{"compound": "Ir2PtNiAl2", "space_group": "P4mm, #99", "method": "vdW-DF2", "volume per atom [Å³/atom]": 15}
{"compound": "CuGeP2", "space_group": "I-42d, #122", "system": "+2% biaxial strain parallel to (001)", "method": "DFT-HSE06", "volume per atom [Å³/atom]": 19}
{"compound": "Sr2PtAl", "space_group": "R3m, #160", "system": "+1% uniaxial deformation along [11-20]", "method": "BEEF-vdW", "volume per atom [Å³/atom]": 35}
{"compound": "Ga5P2As2Sb", "space_group": "Imm2, #44", "method": "DFT-r2SCAN", "volume per atom [Å³/atom]": 23}
{"compound": "BeZnSeTe", "space_group": "Pmm2, #25", "system": "+3.6% uniaxial deformation along [001]", "method": "DFT-r2SCAN", "volume per atom [Å³/atom]": 23}
{"compound": "MgAuPdZn", "space_group": "F-43m", "method": "r²SCAN-L", "volume per atom [Å³/atom]": 16}
{"compound": "Zr2AlB6", "space_group": "R-3m, #166", "method": "BEEF-vdW", "volume per atom [Å³/atom]": 10}
{"compound": "Ca2SnSe3", "space_group": "Immm, #71", "method": "DFT-r2SCAN", "volume per atom [Å³/atom]": 27}